DFT results

When ZrAs2 (space group Pnma) is calculated with r²SCAN with spin-orbit coupling, the r2SCAN momentum separation of the Weyl points (WPs) lying closest to E_F is 0.00 Å⁻¹.